{"formula": "rock salt calcium sulfide", "sg": "Fm-3m", "case": "uniaxially strained by -1.2% along [001]", "xc": "GGA-PBEsol", "bulk modulus [GPa]": 64, "expt.": "unstrained CaS (Fm-3m): bulk modulus = 56.7 GPa (298 K, isothermal)"}
{"formula": "C3 Hf1 Ti2", "sg": "P-3m1", "xc": "GGA-PBEsol", "density of states within about 0.2 eV of the Fermi level [states/eV per atom]": 0.148, "shear modulus (Hill average) [GPa]": 184.2, "Young's modulus (Hill average) [GPa]": 446.2, "elastic constant C11 [GPa]": 498.4, "elastic constant C12 [GPa]": 131.1, "elastic constant C13 [GPa]": 144.3}